Within r²SCAN, tetragonal Cu2InGaS4 (I-4) is found to have a gap slope with pressure of 53.5 meV/GPa, a theoretical gap slope with log volume of -4.24 eV, a theoretical least direct gap slope with log volume of -4.24 eV and a hydrostatic bulk modulus of 79.3 GPa.
Within r2SCAN+U, hexagonal RbNiF3 (P6_3/mmc) is found to have a gap slope with pressure of 37.0 meV/GPa, a theoretical gap slope with log volume of -2.53 eV, a theoretical least direct gap slope with log volume of -0.94 eV, a log moment slope with log volume of 0.04 and a hydrostatic bulk modulus of 68.4 GPa.
rhombohedral YGaO3 (R-3c) was studied in r²SCAN, where its gap slope with pressure equals 61.1 meV/GPa, its theoretical gap slope with log volume equals -11.9 eV, its theoretical least direct gap slope with log volume equals -11.9 eV and its hydrostatic bulk modulus equals 195 GPa.
Within r²SCAN, monoclinic Rb2W2O7 (P2_1/c) is found to have a gap slope with pressure of -31.6 meV/GPa, a theoretical gap slope with log volume of 1.51 eV, a theoretical least direct gap slope with log volume of 1.17 eV and a hydrostatic bulk modulus of 47.9 GPa.
Within r2SCAN+rVV10, rhombohedral Mg3In2Se6 (R3) is found to have a gap slope with pressure of 17.7 meV/GPa, a theoretical gap slope with log volume of -0.61 eV, a theoretical least direct gap slope with log volume of -0.61 eV and a hydrostatic bulk modulus of 34.6 GPa.
tetragonal Ag2HfF6 (P4_2/mnm) was studied in r²SCAN, where its gap slope with pressure equals -44.9 meV/GPa, its theoretical gap slope with log volume equals 2.15 eV, its theoretical least direct gap slope with log volume equals 2.15 eV and its hydrostatic bulk modulus equals 47.8 GPa.
Fe(H2PO2)3 (R-3) was studied in r2SCAN+rVV10, where its gap slope with pressure equals -52.1 meV/GPa, its theoretical gap slope with log volume equals 1.00 eV, its theoretical least direct gap slope with log volume equals 0.95 eV, its log moment slope with log volume equals 0.00 and its hydrostatic bulk modulus equals 19.2 GPa.
rhombohedral Sr3FeScO6 (R-3c) was studied in r2SCAN+U, where its gap slope with pressure equals -12.6 meV/GPa, its theoretical gap slope with log volume equals 1.47 eV, its theoretical least direct gap slope with log volume equals 1.42 eV, its log moment slope with log volume equals 0.02 and its hydrostatic bulk modulus equals 117 GPa.
orthorhombic SrCaGe (Pnma) was studied in r²SCAN, where its gap slope with pressure equals -22.8 meV/GPa, its theoretical gap slope with log volume equals 0.82 eV, its theoretical least direct gap slope with log volume equals 0.82 eV and its hydrostatic bulk modulus equals 36.0 GPa.
hexagonal AlRhO3 (P6_3/mmc) was studied in r²SCAN, where its gap slope with pressure equals 12.8 meV/GPa, its theoretical gap slope with log volume equals -3.10 eV, its theoretical least direct gap slope with log volume equals -2.86 eV and its hydrostatic bulk modulus equals 242 GPa.
triclinic BaCuF6 (P-1) was studied in r²SCAN, where its gap slope with pressure equals -5.4 meV/GPa, its theoretical gap slope with log volume equals 0.24 eV, its theoretical least direct gap slope with log volume equals 0.21 eV, its log moment slope with log volume equals -0.16 and its hydrostatic bulk modulus equals 44.2 GPa.
trigonal Ba3CaSb2O9 (P-3m1) was studied in r²SCAN, where its gap slope with pressure equals 64.3 meV/GPa, its theoretical gap slope with log volume equals -8.17 eV, its theoretical least direct gap slope with log volume equals -7.53 eV and its hydrostatic bulk modulus equals 127 GPa.
orthorhombic Mg2PdO4 (Imma) was studied in r²SCAN, where its gap slope with pressure equals 2.0 meV/GPa, its theoretical gap slope with log volume equals -0.30 eV, its theoretical least direct gap slope with log volume equals -1.05 eV and its hydrostatic bulk modulus equals 152 GPa.
Within r²SCAN, monoclinic CuZnP2O7 (C2) is found to have a gap slope with pressure of -20.2 meV/GPa, a theoretical gap slope with log volume of 2.20 eV, a theoretical least direct gap slope with log volume of 2.44 eV, a log moment slope with log volume of 0.10 and a hydrostatic bulk modulus of 109 GPa.
tetragonal Cu2ZnF8 (P4/mcc) was studied in r²SCAN, where its gap slope with pressure equals -13.0 meV/GPa, its theoretical gap slope with log volume equals 0.58 eV, its theoretical least direct gap slope with log volume equals 1.08 eV and its hydrostatic bulk modulus equals 44.8 GPa.
Within r²SCAN, rhombohedral AuInO2 (R-3m) is found to have a gap slope with pressure of 9.7 meV/GPa, a theoretical gap slope with log volume of -1.28 eV, a theoretical least direct gap slope with log volume of -3.48 eV and a hydrostatic bulk modulus of 132 GPa.
Within r2SCAN+rVV10, orthorhombic Sr3TaP3O (Pnma) is found to have a gap slope with pressure of -20.2 meV/GPa, a theoretical gap slope with log volume of 1.08 eV, a theoretical least direct gap slope with log volume of 1.18 eV and a hydrostatic bulk modulus of 53.4 GPa.
C6N2Se2S2Cl2 (P21/c) was studied in r2SCAN+rVV10, where its gap slope with pressure equals -60.5 meV/GPa, its theoretical gap slope with log volume equals 1.12 eV, its theoretical least direct gap slope with log volume equals 1.60 eV and its hydrostatic bulk modulus equals 18.6 GPa.
Within r2SCAN+rVV10, C6H10MnN8O (P-1) is found to have a gap slope with pressure of -16.0 meV/GPa, a theoretical gap slope with log volume of 0.29 eV, a theoretical least direct gap slope with log volume of 1.02 eV, a log moment slope with log volume of -0.01 and a hydrostatic bulk modulus of 18.4 GPa.
Within r2SCAN+U, trigonal SrNiTeO6 (P312) is found to have a gap slope with pressure of 13.3 meV/GPa, a theoretical gap slope with log volume of -1.41 eV, a theoretical least direct gap slope with log volume of -1.52 eV and a hydrostatic bulk modulus of 105 GPa.
Within r²SCAN, orthorhombic Ba3O2(AsO4) (Cmc2_1) is found to have a gap slope with pressure of -9.8 meV/GPa, a theoretical gap slope with log volume of 0.48 eV, a theoretical least direct gap slope with log volume of 0.58 eV, a log moment slope with log volume of 0.11 and a hydrostatic bulk modulus of 48.9 GPa.
monoclinic KSeO2F (P2_1/m) was studied in r²SCAN, where its gap slope with pressure equals -96.6 meV/GPa, its theoretical gap slope with log volume equals 1.92 eV, its theoretical least direct gap slope with log volume equals 1.96 eV and its hydrostatic bulk modulus equals 19.9 GPa.
Within r²SCAN, hexagonal YN (P6_3/mmc) is found to have a gap slope with pressure of -7.3 meV/GPa, a theoretical gap slope with log volume of 1.00 eV, a theoretical least direct gap slope with log volume of 1.97 eV and a hydrostatic bulk modulus of 137 GPa.
rhombohedral Bi2MgMnO6 (R3) was studied in r2SCAN+U, where its gap slope with pressure equals 27.1 meV/GPa, its theoretical gap slope with log volume equals -3.00 eV, its theoretical least direct gap slope with log volume equals -2.61 eV, its log moment slope with log volume equals 0.37 and its hydrostatic bulk modulus equals 111 GPa.